underdense amorphous InGaZnO<sub>4</sub> of density 5.53 g/cm³, O atom (bonded to 2 In, 1 Ga and 1 Zn at 1.89 to 2.16 Å), defect-free, quenched sample 4; r²SCAN (remark: such values missed their lab check; a learned potential made the glass); ¹⁷O quadrupole coupling constant (C_Q): 0.78 MHz; asymmetry parameter η of the electric field gradient tensor: 0.49